Simulation summary

1. NaPbLaTe3 (Imm2), temperature: 600, bands: hse06, carriers: holes, doping: 19: AMSET without the carriers' screening of phonons (r2SCAN's bands fitted to HSE06's, with spin-orbit coupling) p-type carrier mobility at 600 K computed with AMSET 12 cm2/V·s, AMSET-calculated p-type mobility at 600 K along the axis with the second-highest mobility 5 cm2/V·s, POP share of the total hole scattering rate at 600 K (pure crystal) 97 %, polar optical phonon scattering rate of holes in the pure crystal at 600 K 284.6 per ps, hole mobility at p = 10¹⁹ cm⁻³ and 600 K (AMSET) 12 cm2/V·s, σ (p = 10¹⁹ cm⁻³, 600 K, AMSET) 19 S/cm
2. InS (No. 58), temperature: 600, bands: hse06, carriers: holes, doping: 19: AMSET without the carriers' screening of phonons (r2SCAN's bands fitted to HSE06's, with spin-orbit coupling) p-type carrier mobility at 600 K computed with AMSET 15 cm2/V·s, AMSET-calculated p-type mobility at 600 K along the axis with the second-highest mobility 14 cm2/V·s, POP share of the total hole scattering rate at 600 K (pure crystal) 95 %, polar optical phonon scattering rate of holes in the pure crystal at 600 K 173.6 per ps, hole mobility at p = 10¹⁹ cm⁻³ and 600 K (AMSET) 13 cm2/V·s, σ (p = 10¹⁹ cm⁻³, 600 K, AMSET) 21 S/cm
3. Cu3Au3Ta2Te8 (No. 160), temperature: 600, bands: hse06, carriers: holes, doping: 19: AMSET without the carriers' screening of phonons (r2SCAN's bands fitted to HSE06's, with spin-orbit coupling) p-type carrier mobility at 600 K computed with AMSET 156 cm2/V·s, AMSET-calculated p-type mobility at 600 K along the axis with the second-highest mobility 162 cm2/V·s, POP share of the total hole scattering rate at 600 K (pure crystal) 88 %, polar optical phonon scattering rate of holes in the pure crystal at 600 K 20.0 per ps, hole mobility at p = 10¹⁹ cm⁻³ and 600 K (AMSET) 91 cm2/V·s, σ (p = 10¹⁹ cm⁻³, 600 K, AMSET) 145 S/cm
4. TlCu2TaTe4 (No. 5), temperature: 600, bands: hse06, carriers: holes, doping: 19: AMSET without the carriers' screening of phonons (r2SCAN's bands fitted to HSE06's, with spin-orbit coupling) p-type carrier mobility at 600 K computed with AMSET 6 cm2/V·s, AMSET-calculated p-type mobility at 600 K along the axis with the second-highest mobility 7 cm2/V·s, POP share of the total hole scattering rate at 600 K (pure crystal) 98 %, polar optical phonon scattering rate of holes in the pure crystal at 600 K 280.9 per ps, hole mobility at p = 10¹⁹ cm⁻³ and 600 K (AMSET) 6 cm2/V·s, σ (p = 10¹⁹ cm⁻³, 600 K, AMSET) 9 S/cm
5. CsCuO2 (Cmcm), temperature: 600, bands: hse06, carriers: holes, doping: 19: AMSET without the carriers' screening of phonons (r2SCAN's bands fitted to HSE06's, with spin-orbit coupling) p-type carrier mobility at 600 K computed with AMSET 0.0 cm2/V·s, AMSET-calculated p-type mobility at 600 K along the axis with the second-highest mobility 0.0 cm2/V·s, POP share of the total hole scattering rate at 600 K (pure crystal) 99 %, polar optical phonon scattering rate of holes in the pure crystal at 600 K 1243.5 per ps, hole mobility at p = 10¹⁹ cm⁻³ and 600 K (AMSET) 0.0 cm2/V·s, σ (p = 10¹⁹ cm⁻³, 600 K, AMSET) 1 S/cm
6. CuTeSeI (No. 14), temperature: 600, bands: hse06, carriers: holes, doping: 19: AMSET without the carriers' screening of phonons (r2SCAN's bands fitted to HSE06's, with spin-orbit coupling) p-type carrier mobility at 600 K computed with AMSET 3 cm2/V·s, AMSET-calculated p-type mobility at 600 K along the axis with the second-highest mobility 4 cm2/V·s, POP share of the total hole scattering rate at 600 K (pure crystal) 92 %, polar optical phonon scattering rate of holes in the pure crystal at 600 K 229.8 per ps, hole mobility at p = 10¹⁹ cm⁻³ and 600 K (AMSET) 3 cm2/V·s, σ (p = 10¹⁹ cm⁻³, 600 K, AMSET) 5 S/cm
7. Cu3Au3Nb2Te8 (No. 160), temperature: 600, bands: hse06, carriers: holes, doping: 19: AMSET without the carriers' screening of phonons (r2SCAN's bands fitted to HSE06's, with spin-orbit coupling) p-type carrier mobility at 600 K computed with AMSET 141 cm2/V·s, AMSET-calculated p-type mobility at 600 K along the axis with the second-highest mobility 147 cm2/V·s, POP share of the total hole scattering rate at 600 K (pure crystal) 88 %, polar optical phonon scattering rate of holes in the pure crystal at 600 K 21.3 per ps, hole mobility at p = 10¹⁹ cm⁻³ and 600 K (AMSET) 83 cm2/V·s, σ (p = 10¹⁹ cm⁻³, 600 K, AMSET) 133 S/cm
8. TlRh5S8 (No. 2), temperature: 600, bands: hse06, carriers: holes, doping: 19: AMSET without the carriers' screening of phonons (r2SCAN's bands fitted to HSE06's, with spin-orbit coupling) p-type carrier mobility at 600 K computed with AMSET 9 cm2/V·s, AMSET-calculated p-type mobility at 600 K along the axis with the second-highest mobility 8 cm2/V·s, POP share of the total hole scattering rate at 600 K (pure crystal) 96 %, polar optical phonon scattering rate of holes in the pure crystal at 600 K 157.7 per ps, hole mobility at p = 10¹⁹ cm⁻³ and 600 K (AMSET) 8 cm2/V·s, σ (p = 10¹⁹ cm⁻³, 600 K, AMSET) 13 S/cm